Crystal & Space group & System & Functional & DOS near EF (about ±0.4 eV) [states/eV per atom] \\
\hline
tetragonal Ca3Mg4La & P4/mmm & neutral La-on-Ca antisite defect (La_Ca) (site 1 of 2), 32-atom supercell & SCAN & 0.890 \\